Simulation summary

D022 WNi3 / BEEF-vdW / density of states N(E) averaged over approximately E_F ± 0.4 eV 0.693 states/eV per atom
Sc4Sb3Se (space group Cmmm, orthorhombic), neutral interstitial H (H_i), 32-atom cell / r2SCAN+SOC / density of states N(E) averaged over approximately E_F ± 0.4 eV 0.296 states/eV per atom
Ti2Co3Al3 (space group P4mm, tetragonal), substitutional Si on the Al site (Si_Al) (12-fold site), 1 in 12 / DFT-LDA / density of states N(E) averaged over approximately E_F ± 0.4 eV 0.652 states/eV per atom
CoPt4Ni3Si8 (space group Pm), neutral Pt vacancy (site 1 of 4), 32-atom cell / DFT-LDA / density of states N(E) averaged over approximately E_F ± 0.4 eV 0.277 states/eV per atom
MgTi3C (space group Pm-3m, cubic) / DFT-LDA / density of states N(E) averaged over approximately E_F ± 0.4 eV 0.664 states/eV per atom
RhCoZnAl (space group F-43m, cubic), neutral vacancy on the Zn sublattice (V_Zn), 32-atom cell / OFR2 / density of states N(E) averaged over approximately E_F ± 0.4 eV 0.776 states/eV per atom
Nb7Au (space group P4/mmm, tetragonal), substitutional Sc on the Nb site (Sc_Nb) (site 3 of 3), 1 in 28 / DFT (r2SCAN) / density of states N(E) averaged over approximately E_F ± 0.4 eV 0.857 states/eV per atom
Y2Pd3AgAl4 (space group P-4m2, tetragonal), neutral vacancy on the Al sublattice (V_Al) (site 2 of 3), 30-atom cell / DFT (r2SCAN) / density of states N(E) averaged over approximately E_F ± 0.4 eV 0.560 states/eV per atom
Y2Ni3MnGe4 (space group C222, orthorhombic), substitutional Pt on the Ni site (Pt_Ni) (4-fold site), 1 in 9 / r2SCAN+rVV10 (remark: not the ground state) / density of states N(E) averaged over approximately E_F ± 0.4 eV 0.439 states/eV per atom / DOS spin polarization near E_F -0.78 % / total spin magnetic moment of the cell 11.05 μB / maximum site-projected spin moment 3.746 μB
Heusler MnCo2Si (space group Fm-3m) / hybrid DFT (HSE06) / density of states N(E) averaged over approximately E_F ± 0.4 eV 0.271 states/eV per atom / DOS spin polarization near E_F 29.16 % / maximum site-projected spin moment 3.468 μB; vs lab value: ordered moment 3.57 μB (Heusler, for Mn)
Mn3FeSe4F4 (space group P3m1) / TM / density of states N(E) averaged over approximately E_F ± 0.4 eV 0.545 states/eV per atom / DOS spin polarization near E_F 23.07 % / maximum site-projected spin moment 3.875 μB
CoB (space group I4_1/amd, tetragonal) / HSE12s / density of states N(E) averaged over approximately E_F ± 0.4 eV 0.227 states/eV per atom
B2 CoFe (space group Pm-3m), Zn substituting for Fe, 1 in 16 / DFT-LDA / density of states N(E) averaged over approximately E_F ± 0.4 eV 0.971 states/eV per atom / DOS spin polarization near E_F -64.77 % / total spin magnetic moment of the cell 66.69 μB / maximum site-projected spin moment 2.644 μB
VCr4Ir5 (space group P4/mmm, tetragonal), substitutional Co on the Ir site (Co_Ir) (site 3 of 3), 20% Co / TASK / density of states N(E) averaged over approximately E_F ± 0.4 eV 0.965 states/eV per atom
La2Pd4Ge3Si (space group P-4m2, tetragonal) / r2SCAN+SOC / density of states N(E) averaged over approximately E_F ± 0.4 eV 0.509 states/eV per atom
HfW3Mo4N8 (space group Pm, monoclinic), substitutional C on the N site (C_N) (site 5 of 8), 6.25% C / DFT (PBEsol) / density of states N(E) averaged over approximately E_F ± 0.4 eV 0.386 states/eV per atom
Au7Sb3 (space group P-1, triclinic), neutral vacancy on the Sb sublattice (V_Sb) (8-fold site), 30-atom cell / hybrid DFT (HSE06) / density of states N(E) averaged over approximately E_F ± 0.4 eV 0.314 states/eV per atom
Ta4GaGeC2 (space group Amm2, orthorhombic) / SOGGA / density of states N(E) averaged over approximately E_F ± 0.4 eV 0.385 states/eV per atom
Pd6InSb (space group P-6m2, hexagonal) / hybrid DFT (HSE06) / density of states N(E) averaged over approximately E_F ± 0.4 eV 0.304 states/eV per atom
orthorhombic MnAl6, substitutional Pd on the Mn site (Pd_Mn), 1 in 6 / MGGAC / density of states N(E) averaged over approximately E_F ± 0.4 eV 0.256 states/eV per atom
TaRh2 (space group P6_3/mmc, hexagonal) / DFT (PBEsol) / density of states N(E) averaged over approximately E_F ± 0.4 eV 0.755 states/eV per atom
Sc3TaPt12 (space group P4/mmm), neutral O interstitial, 32-atom cell / DFT (PBEsol) / density of states N(E) averaged over approximately E_F ± 0.4 eV 0.487 states/eV per atom
A15 Ta3Sn, substitutional Be on the Sn site (Be_Sn), 25% Be / TASK (remark: doubtful: the average over energy may be far from the value at the Fermi level itself, and can even change the other way) / density of states N(E) averaged over approximately E_F ± 0.4 eV 0.881 states/eV per atom
ZrTa3C4 (space group I4/mmm) / OFR2 / density of states N(E) averaged over approximately E_F ± 0.4 eV 0.301 states/eV per atom